Ti3Se in No. 82 by BEEF-vdW -> density of states within about 0.4 eV of the Fermi level 0.899 states/eV per atom
YIrZn in No. 63, neutral zinc-on-iridium antisite (ZnIr), 36-atom simulation cell by PBEsol -> density of states within about 0.4 eV of the Fermi level 0.492 states/eV per atom
Hf3S4Te2 in No. 164, neutral vacant sulfur site (VS) (site 2 of 2), 36-atom simulation cell by rVV10 -> density of states within about 0.4 eV of the Fermi level 0.376 states/eV per atom
InBP2 in R3m by rev-vdW-DF2 -> density of states within about 0.4 eV of the Fermi level 0.093 states/eV per atom